Calculated properties

Within r²SCAN+rVV10, an S vacancy complexed with NH near the amorphous SiO₂/monolayer MoS₂ interface (1.5 Å from interface 1, on the MoS₂ monolayer side) (remark: one site in one model; a broken-symmetry spin state; not checked against measurements) is found to have a binding energy (positive if bound) relative to a free NH radical (Fermi level at the CBM of monolayer MoS2) of 6.00 eV.